Computed values

The Cd_Ga–Sc_Ga complex in wurtzite gallium mononitride (P6₃mc, No. 186) (q = 0, S = 1/2, approximate Cs symmetry) was studied in DD-PBE0 on HSE06 geometries, where its net spin magnetization summed over all Cd sites equals 0.04 electrons, its net spin magnetization summed over all Ga sites equals -0.03 electrons, its net spin magnetization summed over all N sites equals 0.98 electrons and its net spin magnetization summed over all Sc sites equals 0.01 electrons.